| formula | space group | system | theory | remark | result |
|---|---|---|---|---|---|
| hexagonal close-packed zinc metal | - | after r2SCAN structural relaxation | r²SCAN | - | ρ₀λ product along a (constant mean free path approximation) 10.4 ×10⁻¹⁶ Ω m²; (ρ₀λ)_c, constant mean free path 7.98 ×10⁻¹⁶ Ω m²; resistivity scaling figure of merit ρλ (constant-λ approximation, from orientation-averaged σ) 9.44 ×10⁻¹⁶ Ω m² |
| ZrCl | R-3m | r2SCAN structure | r²SCAN + SOC | without dispersion, so weakly bound layers or chains may lie too far apart; the lattice has imaginary phonons at 295 K in one or more functionals | ρ₀λ product along a (constant mean free path approximation) 72.4 ×10⁻¹⁶ Ω m²; (ρ₀λ)_c, constant mean free path 3830 ×10⁻¹⁶ Ω m²; resistivity scaling figure of merit ρλ (constant-λ approximation, from orientation-averaged σ) 108 ×10⁻¹⁶ Ω m² |
| CsK₂ | No. 194 | after r2SCAN structural relaxation | r²SCAN + SOC | - | ρ₀λ product along a (constant mean free path approximation) 38.0 ×10⁻¹⁶ Ω m²; (ρ₀λ)_c, constant mean free path 35.3 ×10⁻¹⁶ Ω m²; resistivity scaling figure of merit ρλ (constant-λ approximation, from orientation-averaged σ) 37.1 ×10⁻¹⁶ Ω m² |
| ZrSn2 | Fddd | r2SCAN structure, axes a < b < c | LAK | - | ρ₀λ product along a (constant mean free path approximation) 16.3 ×10⁻¹⁶ Ω m²; product of bulk resistivity and electron mean free path for current along b, with constant mean free path 18.8 ×10⁻¹⁶ Ω m²; (ρ₀λ)_c, constant mean free path 19.8 ×10⁻¹⁶ Ω m²; resistivity scaling figure of merit ρλ (constant-λ approximation, from orientation-averaged σ) 18.2 ×10⁻¹⁶ Ω m² |